[r²SCAN+U shifted to the HSE06 gap] K2AgUCl8 [P2/m]: RI at 589 nm (42° from the c axis) = 1.70, index of refraction at 48° to the a-axis for a wavelength of 589 nm = 1.77, index of refraction along b at a wavelength of 589 nm = 2.63
[r2SCAN] CmMo2O7F [P2/c, #13]: theoretical bandgap energy = 2.57 eV